{"formula": "BaSrZr2O6", "sg": "P4/mmm", "xc": "PBEsol", "atomic volume [A^3/atom]": 14.4}